| crystal | space group | functional | remark | ΔH_mix relative to BaMg2Pb2 (P4/nmm) and BaMg2Sb2 (P4/nmm) [meV per atom] |
|---|---|---|---|---|
| Ba2Mg4Pb3Sb | P-4m2 | PW91 | doubtful: it includes the strain energy of another functional's geometry | 3.913 |